Calculated properties

A Ga atom (bonded to 4 O; 2.85 Å from the defect) at interstitial H (charge +1; as a hydroxyl; nearest metals Ga at 2.3 Å, In at 2.7 Å, In at 2.8 Å, Ga at 2.8 Å and In at 3.0 Å) in InGaZnO4 in the amorphous state was studied in LAK on r2SCAN geometries (remark: such values missed their lab check; a learned potential made the glass), where its ⁷¹Ga quadrupolar coupling constant C_Q equals -19.6 MHz. A Ga atom (bonded to 4 O at 1.83 to 1.85 Å) in amorphous Ga2O3 (defect-free, quenched sample 4) was studied in HSE06 on r2SCAN geometries (remark: such values missed their lab check; a learned potential made the glass), where its ⁷¹Ga quadrupolar coupling constant C_Q equals 9.0 MHz.